Formula & Symmetry & System & Functional & Remark & Result \\
\hline
reaction Ru(tmm)(CO)3(g) + SiCl4(g) → Ru(s) + SiCl2(g) + 2 C2H2(g) + 3 CO(g) + 2 HCl(g) & - & tmm: trimethylenemethane & RPBE//rev-vdW-DF2 & this method missed its lab check, putting depositions too far uphill & electronic contribution to the reaction energy 9.09 eV; reaction free energy at 200 °C with each gas at 1 bar 4.06 eV; reaction free energy at 300 °C with each gas at 1 bar 3.14 eV; reaction free energy at 400 °C with each gas at 1 bar 2.21 eV \\
free pair of neutral zirconium and ruthenium atoms & - & lowest-energy electronic solution found, vs. two non-interacting atoms & scalar-relativistic Hartree-Fock & not checked against measurements & interaction energy ΔE_int at 0.7 Å 865.1 eV; interaction energy ΔE_int at 0.8 Å 520.7 eV; interaction energy ΔE_int at 0.9 Å 308.5 eV; interaction energy ΔE_int at 1 Å 183.1 eV; interaction energy ΔE_int at 1.1 Å 109.6 eV; interaction energy ΔE_int at 1.2 Å 65.34 eV \\
a-Ga₂O₃ & - & O atom (neighbours Ga at 1.81 Å (which has 3 O), Ga at 1.89 Å (4 O), Ga at 1.97 Å (6 O); 2.83 Å from the defect) at an O vacancy (charge 0; the missing O was bonded to 3 Ga; nearest metals Ga at 1.3 Å, Ga at 1.8 Å, Ga at 1.9 Å, Ga at 3.2 Å and Ga at 3.4 Å), broadened by 1 eV, energy scale aligned to the experimental peak of ZnO & r2SCAN with half a core hole & such values missed their lab check; a learned potential made the glass; includes a lasting rearrangement of the glass & onset energy of the oxygen K-edge NEXAFS spectrum at the 0.25 Mb level 533.02 eV; O K-edge XAS centroid (528–548 eV) 539.58 eV; location of the 1st of 4 maxima in the O K-edge absorption cross-section 535.0 eV; energy of the 2nd of 4 maxima in the oxygen K-edge X-ray absorption spectrum 538.3 eV; oxygen K-edge NEXAFS peak position (3rd peak out of 4) 542.5 eV; E_peak (O K-edge XAS, peak 4 of 4) 546.8 eV \\
gaseous TaCl(NMe2) & - & name: chloro(dimethylamido)tantalum & ωB97M-V without VV10//ωB97X-D3(BJ) & a ground state's spin is unsure; spin-contaminated & dipole moment 4.06 D \\
a-InGaZnO (In:Ga:Zn = 2:2:1) & - & O atom (bonded to 2 In and 1 Zn; 3.69 Å from the defect) at interstitial H (charge +1; as a hydroxyl; nearest metals Zn at 2.4 Å, Zn at 2.4 Å, In at 2.7 Å, In at 3.4 Å and Ga at 3.5 Å) & r2SCAN meta-GGA & not checked against measurements; a learned potential made the glass; without the cell's charged background, about 0.2 eV higher per unit of positive charge; with the core hole its sign may differ & initial-state oxygen 1s core-electron binding energy minus its mean value in the film without defects -0.12 eV; initial-state O 1s core-level shift (CLS) from the same atom's binding energy in the pristine structure -0.03 eV \\
pristine RuAl(110) & - & surface Ru atom (bonded to H, 6 Al and 4 Ru; 0.1 Å above the adsorbate-free surface's top heavy atom) beside reacted MeSH (split into CH3S (on Ru) and H (on Ru)), at a coverage of 1.00/nm² & r2SCAN on r2SCAN+rVV10 geometries & other products may be lower & ground-state QTAIM charge of Ru -1.67 e; final-state Bader charge of Ru, including the core-hole charge -1.52 e \\
N4 Si3 & #176 & β-Si₃N₄ structure, uniaxial compression along [21̄1̄0], all other stress components relaxed & r2SCAN meta-GGA & the structure may change to another form before the highest stress & shortest Si–N bond length at peak stress among bonds present in the unstrained crystal 1.7 Å; longest Si-N distance at maximum stress among pairs that are neighbours in the undeformed lattice 1.79 Å \\
Ag at the coincidence interface of Cu(111) with bcc Ta(110) & - & one solute atom per 0.78 nm², matched at 14:10 surface cells, rotated by 10.2°, Ta strained by 3.1% and -2.7% & RPBE & not checked against measurements; an idealized interface, with no sites tried inside the Ta & segregation energy at the most stable site, relative to a substitutional site in bulk Cu (negative = favorable segregation) -0.23 eV \\
gaseous NbI4 & - & name: niobium tetraiodide & ωB97M-V//ωB97X-D3(BJ) & not checked against measurements & EA_adiab 3.21 eV \\
borophosphosilicate glass with three B and two P to 14 Si (modelled as Si28B6P4O75) & - & reaction Si-O + HF → Si-F + H-O of one molecule with one Si-O bond, at one 1.63 Å bond picked for a low transition state, with the attacked Si bonded to 4 O, and the leaving O to 2 Si at an angle of 126° to the bond & r2SCAN+rVV10 & this method missed its lab check on reaction energies; the glass is a bond-switching model & energy of the product minus that of the free molecule plus the empty glass -0.36 eV \\
AlMe2(OiPr) adsorbed on Si0.5Ge0.5(100)-(2×1), with one Cl on each dimer atom & - & adsorbed without dissociation, 0.82/nm² & rev-vdW-DF2//r2SCAN+rVV10 & not checked against measurements; one random arrangement of the alloy; counts from the monomer, though the vapour can be largely dimers; at best metastable, as a reacted form is lower in r2SCAN+rVV10 & binding energy to the surface (negative if bound) -0.45 eV \\
Ti_i in amorphous Ti₄₂Si₈N₅₀ & - & seeded in the largest open-volume sites and relaxed, site-averaged & PBEsol on r2SCAN geometries & not checked against measurements; a learned potential made the glass & dissolution energy relative to bulk Ti -2.05 eV \\